Calculated properties

SnGa2BeAs4 [I-4, #82] | r2SCAN | formation energy per atom: -0.4 eV/atom
Ni7Yb3B2 [P63/mmc, #194] | r2SCAN | formation energy per atom: -0.4 eV/atom
orthorhombic perovskite strontium stannate [Pnma, #62] | HSE06 | formation energy per atom: -2.3 eV/atom
IrGa2Cu3O6 [C2/m, #12] | r2SCAN | formation energy per atom: -1.2 eV/atom
PbRuHf2 [P4/nmm, #129] | r2SCAN | formation energy per atom: -0.3 eV/atom
RbKBa5Nb8O26 [P2/m] | r2SCAN | formation energy per atom: -3.0 eV/atom
Pm30CaN30S [R-3, #148] | r2SCAN | formation energy per atom: -1.7 eV/atom
Hf2NS [P63/mmc, #194] | r2SCAN | formation energy per atom: -1.6 eV/atom
Hg3Ti6N4 [P63/mmc] | r2SCAN | formation energy per atom: -1.3 eV/atom
V2TiGaN2 [P63/mmc, #194] | r2SCAN | formation energy per atom: -1.2 eV/atom
Mg3Te2I2 [P-3m1, #164] | r2SCAN | formation energy per atom: -1.1 eV/atom
SnTi4C3 [P63/mmc, #194] | r2SCAN | formation energy per atom: -0.9 eV/atom
SnIrBr5 [P21] | r2SCAN | formation energy per atom: -0.6 eV/atom
Nb2TiZrN5 [Cm, #8] | r2SCAN | formation energy per atom: -1.5 eV/atom
Sr5Bi2S8 [C2/m] | HSE06+D3 | formation energy per atom: -1.8 eV/atom
Ti8C7 [P4332] | r2SCAN | formation energy per atom: -1.0 eV/atom